Computed values

Within r²SCAN, monoclinic C3 Si3 Sn2 (Pm) is found to have a volume of 17.0 Å³ per atom. Within Stillinger-Weber (force field), Zn2SSe (Cm) is found to have a volume of 21.4 Å³ per atom. Within GGA-PBE, hexagonal Fe-Co compound FeCo9 (P-6m2) (uniaxial strain ∥ [1-100]: +4.5%) is found to have a volume of 11.1 Å³ per atom. Within GGA-PBEsol, cubic ordered Ga0.5Al0.5Ni (Fm-3m) is found to have a volume of 11.8 Å³ per atom.